Computed values

According to r2SCAN+rVV10, a (103)-oriented surface of Ga₂Ni [I4/mmm, tetragonal] (non-spin-polarized) has a specific surface energy of 1.6 J/m².
According to DFT (r2SCAN), the (112) surface of Fe5Si2B [I4/mcm] has a specific surface energy of 2.0 J/m².